According to MACE-MPA-0 (machine-learned potential), tetragonal Ga<sub>2</sub>CuIr<sub>2</sub>CoTi<sub>2</sub> [P-4m2] has an elastic constant C44 of 93.03 GPa, a Poisson's ratio (Hill average) of 0.404, a longitudinal speed of sound in a polycrystal of 4.764 km/s, a transverse speed of sound in a polycrystal of 1.909 km/s and an elastic Debye temperature of 267.4 K.